Simulation summary

Formula  System  Method  Remark  Result
amorphous InGaZnO4 of low density (4.75 g/cm³)  Zn atom (bonded to 4 O; 3.43 Å from the defect) at interstitial H (charge -1; as H on metal; nearest metals Ga at 1.6 Å, Zn at 2.1 Å, Ga at 3.2 Å, Zn at 3.4 Å and In at 3.7 Å)  HSE06 on r2SCAN geometries  such values missed their lab check; a learned potential made the glass; usually not the lowest form at this charge; the sign means little, as η is near 1  ⁶⁷Zn C_Q 19.8 MHz
amorphous In-Zn oxide (In:Zn = 1:5)  Zn atom (bonded to 4 O at 1.90 to 2.02 Å), defect-free, quenched sample 2  r2SCAN with semicore states  such values missed their lab check; a learned potential made the glass  ⁶⁷Zn C_Q 19.7 MHz
amorphous In-Ga-Zn-O (In:Ga:Zn = 1:1:4)  Zn atom (neighbours O at 1.90, 1.92, 1.99 and 2.13 Å; nearest metal Zn at 2.83 Å; 2.36 Å from the defect) at interstitial H (charge +1; as a hydroxyl; nearest metals Zn at 2.3 Å, Zn at 2.4 Å, Zn at 2.4 Å, Zn at 2.6 Å and Zn at 2.7 Å)  HSE06 on r2SCAN geometries  such values missed their lab check; a learned potential made the glass; includes a lasting rearrangement of the glass; the sign means little, as η is near 1  ⁶⁷Zn C_Q 27.6 MHz; electric-field-gradient (EFG) asymmetry η 0.97
amorphous In-Ga-Zn-O (In:Ga:Zn = 5:1:3)  Zn atom (bonded to 4 O; to 5 O without the defect; 2.18 Å from the defect) at an O vacancy holding two H (charge 0; as two H on metals; the missing O was bonded to 2 In and 1 Zn; nearest metals In at 2.1 Å, In at 2.1 Å, Zn at 2.2 Å, In at 3.2 Å and Zn at 3.2 Å)  LAK on r2SCAN geometries  such values missed their lab check; a learned potential made the glass  ⁶⁷Zn C_Q -25.3 MHz
amorphous In-Ga-Zn-O (In:Ga:Zn = 4:2:3)  Zn atom (bonded to 4 O; 2.28 Å from the defect) at interstitial H (charge -1; as a hydroxyl; nearest metals Zn at 2.3 Å, Ga at 2.3 Å, Zn at 2.6 Å, Zn at 2.7 Å and In at 2.7 Å)  r2SCAN meta-GGA  such values missed their lab check; a learned potential made the glass; metals trap two of the electrons, and in HSE06 such forms are almost never as stable as charge +1  ⁶⁷Zn C_Q 31.1 MHz; electric-field-gradient (EFG) asymmetry η 0.38
amorphous Ga-Zn oxide (Ga:Zn = 1:2)  Zn atom (with a share of the trapped electrons; neighbours O at 1.94, 1.98 and 2.00 Å; nearest metal Zn at 2.50 Å; 1.76 Å from the defect) at an O vacancy holding one H (charge -1; as H on metal; the missing O was bonded to 4 Zn; nearest metals Zn at 1.6 Å, Zn at 1.8 Å, Zn at 1.9 Å, Zn at 2.1 Å and Zn at 2.9 Å)  LAK on r2SCAN geometries  such values missed their lab check; a learned potential made the glass; it may ionize in a larger cell; metals trap two of the electrons, and in HSE06 such forms are almost never as stable as charge +1  ⁶⁷Zn C_Q 13.8 MHz; electric-field-gradient (EFG) asymmetry η 0.48
a-In-Zn-O (cation ratio In:Zn = 1:2)  Zn atom (bonded to 4 O at 1.95 to 2.09 Å), defect-free, quenched sample 1  r2SCAN meta-GGA  such values missed their lab check; a learned potential made the glass  ⁶⁷Zn C_Q 11.7 MHz; electric-field-gradient (EFG) asymmetry η 0.84
amorphous In-Ga-Zn-O (In:Ga:Zn = 1:3:2)  Zn atom (bonded to 4 O; to 5 O without the defect; 1.72 Å from the defect) at an O vacancy (charge +2; the missing O was bonded to 1 In, 1 Ga and 1 Zn; nearest metals Zn at 1.7 Å, Ga at 2.0 Å, In at 2.3 Å, Ga at 2.6 Å and Ga at 2.8 Å)  HSE06 on r2SCAN geometries  such values missed their lab check; a learned potential made the glass  ⁶⁷Zn C_Q -18.4 MHz
amorphous In-Ga-Zn oxide (In:Ga:Zn = 2:1:1)  Zn atom (bonded to 4 O; 3.01 Å from the defect) at interstitial H (charge +1; as a hydroxyl; nearest metals Zn at 2.6 Å, In at 2.6 Å, In at 2.6 Å, Zn at 3.0 Å and Ga at 3.0 Å)  LAK on r2SCAN geometries  such values missed their lab check; a learned potential made the glass  ⁶⁷Zn C_Q -25.1 MHz
amorphous In-Ga-Zn-O (In:Ga:Zn = 1:2:1)  Zn atom (neighbours O at 1.87, 1.87 and 2.04 Å; nearest metal Ga at 3.18 Å; 2.24 Å from the defect) at an O vacancy (charge +2; the missing O was bonded to 1 Ga and 3 Zn; nearest metals Zn at 2.2 Å, Zn at 2.4 Å, Ga at 2.7 Å, Zn at 2.9 Å and In at 3.5 Å)  r2SCAN meta-GGA  such values missed their lab check; a learned potential made the glass  ⁶⁷Zn C_Q 46.1 MHz; electric-field-gradient (EFG) asymmetry η 0.78
a-In-Zn-O (cation ratio In:Zn = 1:3)  Zn atom (bonded to 4 O; 3.40 Å from the defect) (the lower in coupling of 2 such) at an O vacancy (charge 0; the missing O was bonded to 1 In and 3 Zn; nearest metals Zn at 1.6 Å, Zn at 1.8 Å, In at 1.9 Å, Zn at 3.1 Å and Zn at 3.2 Å)  LAK on r2SCAN geometries  such values missed their lab check; a learned potential made the glass; it may ionize in a larger cell  ⁶⁷Zn C_Q 16.9 MHz
amorphous In-Ga-Zn oxide (In:Ga:Zn = 2:1:2)  Zn atom (bonded to 4 O; 3.57 Å from the defect) at an O vacancy (charge +2; the missing O was bonded to 1 In and 2 Ga; nearest metals Ga at 2.6 Å, In at 2.7 Å, Ga at 2.8 Å, Zn at 3.3 Å and Ga at 3.3 Å)  LAK on r2SCAN geometries  such values missed their lab check; a learned potential made the glass  ⁶⁷Zn C_Q -11.0 MHz